monoclinic K2VNbO6 (potassium vanadium niobium oxide) (space group No. 6); MACE-MPA-0 (machine-learned potential) (remark: doubtful); lowest ω_opt(Γ) (< 0 if imaginary): -273.1 1/cm
orthorhombic ordered Hf0.25Zr0.25Ti0.5N (space group No. 65); PW91; calculated bandgap energy: 0.00 eV
corundum-type indium sesquioxide (space group No. 167), applied [1-100]–[0001] shear of +3%; HSE06@PBE; calculated direct band gap: 2.668 eV [measured: unstrained In2O3 (Ia-3): band gap = 2.61 eV]
NbMo2 (space group P-3m1); r2SCAN; average DOS within approximately ±0.2 eV of the Fermi level: 0.832 states/eV per atom; mean Fermi velocity ⟨vF⟩: 5.866 10⁵ m/s
monoclinic In2GaPAs2 (space group No. 8); PBEsol; cell parameter a: 18.09 Å; b-axis length: 4.155 Å; lattice parameter c: 8.316 Å; density ρ: 5.245 g cm⁻³; mean nearest-neighbour distance: 2.478 Å; β (conventional cell): 103.3 deg
orthorhombic intermetallic RuCuAl2 (space group No. 67); PBE; average DOS within approximately ±0.2 eV of the Fermi level: 0.482 states/eV per atom
monoclinic TiV3O8 (titanium vanadium oxide) (space group No. 12), applied [100]–[010] shear of +0.75%; HSE03; maximum local spin moment: 0.822 Bohr magnetons
Nb3Ru2Al7 (space group Fmmm); PET-OMat-S (machine-learned potential); V/N: 15.8 A^3/atom
monoclinic Zr2CN (space group No. 12), under uniaxial strain of -2.4% in the [010] direction, other dimensions fixed; LDA; average DOS within approximately ±0.4 eV of the Fermi level: 0.281 states/eV per atom; stress along the uniaxial loading direction (positive for tension): -12.13 GPa
trigonal intermetallic MnFePtNi9 (space group No. 156); MACE-MPA-0 (machine-learned potential); elastic modulus C44: 80.26 GPa
CuPt-ordered InP0.5As0.5; PBEsol; density ρ: 5.199 g cm⁻³; mean nearest-neighbour distance: 2.570 Å; cell parameter a: 4.231 Å; lattice parameter c: 20.74 Å; average distance from the In site to its 4 nearest neighbors: 2.592 Å
monoclinic In5AlAs6 (indium aluminum arsenide) (space group No. 8), uniaxial strain ε = -1.5% along [100]; r2SCAN; longest In–neighbour distance in the first coordination sphere: 2.676 Å; strain averaged over the two transverse directions: 0.385 %
orthorhombic lanthanum aluminum oxide (LaAlO3) (space group No. 74), applied [100]–[010] shear of +2.25%; AM05; strain energy Es: 2.022 meV atom⁻¹; shear stress: 2.938 GPa
tetragonal strontium titanium oxide (SrTiO3) (space group No. 99); HSEsol; calculated direct band gap: 3.803 eV [measured: SrTiO3 (Pm-3m): smallest direct gap = 3.74 eV (photoelectrolysis quantum efficiency)]
trigonal ordered Hg0.5Cd0.5S0.75Se0.25 (space group No. 156); r²SCANh; calculated direct band gap: 0.756 eV
orthorhombic Cr3SiP (space group No. 62); PBE; magnetization M: 0.31 Bohr magnetons per atom